## 3C-SiC (F-43m) with B on 3.12% of the C sites (1.5×10²¹ cm⁻³), periodic array of neutral dopants, at the undoped r2SCAN lattice, no spin-orbit coupling
TASK on r2SCAN geometries results
remark: not checked against measurements; its carriers are neither clearly free nor bound
energy shift of the lowest minority-spin split CBM level relative to the undoped host: 0.060 eV
spectral weight of the lowest level of the split conduction band edge (minority spin): 67 %
shift due to doping of the second-lowest minority-spin level arising from the splitting of the conduction band minimum (CBM): 0.103 eV
minority-spin spectral weight of the second-lowest level of the split conduction band edge: 33 %

## bare tetragonal W2N(001), of the β-Mo2N type
PBEsol ΔSCF on r2SCAN+rVV10 geometries results
remark: its lab check passed, but had no case like this; the surface is metastable, as it has a lower form
binding energy of nitrogen 1s core electrons in the bulk interior, relative to the Fermi energy and calibrated to one measured line: 398.80 eV

## nonpolar Pbcn phase of ZrO2 with 6.25% cation-site Sc and 3.12% anion-site F substitution, zero external stress, random alloy modelled by one Zr30Sc2O62F2 SQS
r2SCAN+rVV10 results
remark: not checked against measurements
shortest cell edge in the pseudocubic setting: 5.015 Å
intermediate pseudocubic lattice parameter: 5.193 Å
long-axis lattice parameter of the pseudocubic cell: 5.630 Å

## Hf0.5Zr0.5O2 in the tetragonal P42/nmc structure with Sc replacing 12.5% of the cations, charge-balanced by vacancies on 3.12% of the O sites, in-plane lattice fixed to the polar phase's (111) plane at 0% biaxial strain, most stable orientation of this phase, one Hf14Zr14Sc4O62 special quasirandom structure
PBEsol results
remark: not checked against measurements
orientationally averaged ε_∞: 5.29

## H3PO4 + GeH2(GeH3)2 reaction yielding P(O)(OH)2(OGeH2GeH3) + GeH4 in water, undissociated species, c = 1 mol/L, pure H2O as implicit solvent only
ωB97M-V/C-PCM//B3LYP-D4 results
remark: checked against only a few measurements
Δ_rG(25 °C): 5.0 kJ mol⁻¹

## gaseous Si(NEt2)(OMe)2, name: (diethylamido)dimethoxosilicon
ωB97X-D3(BJ) results
Si–N distance: 1.715 Å
Si(center)–O(ligand) distance: 1.656 Å
smallest N–Si–O bond angle: 104 deg
∠(N–Si–O)_max: 110 deg
angle O-Si-O: 112 deg

## gaseous InCl3(AsH3), name: (arsine)trichloroindium
CCSD(T)//ωB97X-D3(BJ) results
remark: not checked against measurements; DFT may falsely share the charge between the ion's pieces
adiabatic ionization energy (cation is a weakly bound complex of fragments): 9.61 eV

## amorphous multicomponent oxide with In, Ga and Zn cations in a mole ratio of 1:3:2, Zn atom (neighbours O at 1.94, 1.98, 2.09 and 2.44 Å; nearest metal In at 2.95 Å; 2.01 Å from the defect) at an O vacancy (charge +1; the missing O was bonded to 1 In, 1 Ga and 1 Zn; nearest metals Ga at 1.7 Å, Zn at 2.0 Å, In at 2.5 Å, Ga at 3.1 Å and In at 3.4 Å)
LAK on r2SCAN geometries results
remark: a learned potential made the glass; this form is never the stable one in HSE06
site-projected s spin magnetisation (PAW sphere): 0.023 electrons
p spin population ρ_p inside the atom's PAW sphere: 0.036 electrons
d-orbital spin population in the atom's PAW sphere: 0.013 electrons